## rutile-type ZrO2 (space group P4_2/mnm), 8 GPa
DFT (r2SCAN) results
remark: doubtful: two programs disagree under PBEsol
mean κ_lat (T = 300 K): 19.40 W/(m·K)
lattice thermal conductivity in the c direction at 300 K: 23.25 W/(m·K)
directionally averaged lattice thermal conductivity at 300 K without isotope scattering: 19.66 W/(m·K)
measured: ZrO2 (phase not stated) at ambient pressure: thermal conductivity 0.0195 W/(cm K) (ceramic, 298 K), thermal conductivity 2.1 W/(m K) (ceramic, 298 K)

## ZnAuCsSe2 (space group Cmme), shear strain of +2.25% between the [001] and [100] directions
DFT-PBEsol results
strain energy per atom: 0.579 meV atom⁻¹
shear stress: 0.293 GPa

## KGeSb (space group R3m)
DFT-PBEsol results
remark: without LO-TO splitting
highest-frequency Γ mode without LO–TO splitting: 217 1/cm

## SnInHf (space group Cmcm)
DFT (r2SCAN) results
heat of formation: -0.24 eV/atom